Simulation summary

compound	symmetry	system	method	result
one lead adatom on free-standing graphene bearing a Stone-Wales defect	-	at its adsorption site	r²SCAN+rVV10	q$_{Bader}$(Pb) 0.72 e; Hirshfeld-partitioned spin magnetization on Pb 0.00 μ_B; spin moment of the whole cell (N↑ − N↓) 0 μ_B; shortest Pb-C distance 2.39 angstrom
SiC	F-43m	Pb_Si at the (111) extrinsic stacking fault, net charge 0 e	r2SCAN	Bader charge of Pb at the site nearest the fault plane 1.20 e; distance between lead and its closest atom, for Pb on the site nearest the fault plane 2.147 angstrom; Bader charge of Pb far from the fault 1.16 e; shortest bond length of Pb in the bulk-like region away from the fault 2.15 angstrom; relaxation volume at a bulk-like site far from the fault plane 12.4 Å³